Computed values

HISS + transition-state theory with a kT/h prefactor predicts that an O vacancy near the interface of SiO2 on the polar faces of Al0.25Ga0.75N (1.4 Å into the amorphous SiO2 from interface 1, the metal face, (0001), of Al0.25Ga0.75N against SiO2, total charge +1, reaction: H in the O vacancy → the vacancy + H on a nearby anion) (remark: one path at one site in one model; the products have a lower arrangement; not checked against measurements) has a log10 of the zero-point-corrected reverse rate per second (at 125 °C) of -9.8 and a log10 of the zero-point-corrected reverse rate per second (at 400 °C) of -0.3.